Simulation summary

CaAlSi (space group I41md), (100) surface, 4.2 Å film; SevenNet-0 (machine-learned potential); surface energy: 0.77 J/m²
Pb₂CdSnTe₄(110) surface (space group P4mm, no. 99), film thickness 15.8 Å; HSE06 (remark: doubtful); computed smallest direct gap: 1.047 eV
Sc2Pt5Zn (space group Pbam), (100) surface, 8.3 Å film; r²SCAN; surface energy: 2.06 J/m²
Ca₄S₃(101̄1) surface (space group R3̄m, no. 166), film thickness 10.2 Å; v2-sregTM; work function: 3.79 eV
aragonite CaCO₃(001) surface, film thickness 11.9 Å; PBEsol; ionization energy: 5.07 eV
Sc₂Rh₄ZnGa (space group P4/mmm, no. 123), Rh_Sc⁰ (site 1 of 2), 32-atom supercell; HSE06; density of states within about 0.4 eV of the Fermi level: 0.261 states/eV per atom
Au₄AgCu₂ (space group Pbam, no. 55); HSE03; density of states within about 0.4 eV of the Fermi level: 0.264 states/eV per atom
Ca₃MnN₃ (space group Cmcm, no. 63); r²SCAN+rVV10; largest spin moment on one atom: 1.653 μB
Al₂AsSb(110) surface (space group Amm2, no. 38), film thickness 7.7 Å; HSE06; density of states within about 0.2 eV of the Fermi level: 0.086 states/eV per atom
In₄Se₃S (space group Pm, no. 6); r²SCAN+D3(BJ); electron effective mass: 0.13 electron masses
Fe₂Co₅Ni₂Pd₃ (space group C2/m, no. 12); r²SCAN (remark: doubtful: it includes the strain energy of another functional's geometry); energy of mixing from Fe2Co5Ni5 and Fe2Co5Pd5 in the C2/m structure: 8.191 meV/atom
Ba₄Sn₂Bi₅ (space group P1̄, no. 2), Oᵢ⁰, supercell size: 33 atoms, reference: pure elements; HSE06 (remark: doubtful: it includes the strain energy of another functional's geometry); formation energy: -2.85 eV